Calculated properties

When (CH3)2NNH2* → CH3N(CH2)NH2* + H* on ethylbenzene-precovered Mo(110) (1.7 molecules/nm²) (1.75 nm² cell, PhEt: ethylbenzene) is calculated with RPBE//rev-vdW-DF2 (remark: the search may have missed a lower arrangement of the layer; the reactant is unbound in this method, so this means little), the activation energy (Ea) relative to the adsorbed reactant state is 0.45 eV.

When the reaction RuOF4* → RuOF3* + F* on Ru(0001) precovered with 13.8 Al per nm² (1.02 nm² cell) is calculated with RPBE//rev-vdW-DF2 (remark: an adsorbed state may be short-lived; it may split as it lands; further bonds break past the saddle), the activation energy (Ea) relative to the adsorbed reactant state is 0.25 eV.

We ran optB88-vdW//rev-vdW-DF2 on the reaction Ir(EtCp)(cod)* → Ir(EtCp)* + cod* on Ir(100) (cod: 1,5-cyclooctadiene) (remark: the same calculation in rev-vdW-DF2 missed its lab check; only an estimate, as no saddle converged) and found that its activation energy (Ea) relative to the adsorbed reactant state is 3.01 eV and its transition-state energy relative to the gas-phase reactant is 1.17 eV.

When the reaction Ni(dmap)2* → Ni(dmap)* + dmap* on Al/Ni-terminated NiAl(110) precovered with 1.8 dmap per nm² (1.64 nm² cell, dmap: 1-dimethylamino-2-propoxide) is calculated with optB88-vdW//rev-vdW-DF2 (remark: the same calculation in rev-vdW-DF2 missed its lab check on clean surfaces' barriers; the layer rearranges into a higher form than its reference, and a lower one may exist; the search may have missed a lower arrangement of the layer; DFT didn't follow the whole path), the activation energy (Ea) relative to the adsorbed reactant state is 0.84 eV.

We ran optB88-vdW//rev-vdW-DF2 on the reaction Co(tmeda)Cl2* → Co(CH3N(CH3)CH2CHN(CH3)CH3)Cl2* + H* on Si-terminated CoSi2(111) precovered with 8.1 Cl per nm² (1.49 nm² cell, tmeda: tetramethylethylenediamine) (remark: the same calculation in rev-vdW-DF2 missed its lab check on clean surfaces' barriers; the surface itself rearranges; the barrier may be far too high, as the path may not begin at the reactant's lowest pose) and found that its activation energy (Ea) relative to the adsorbed reactant state is 2.33 eV.